DFT results

crystal; symmetry; theory; incompressibility [GPa]
AlRhRu; I4mm; PET-OMat-S (machine-learned potential); 207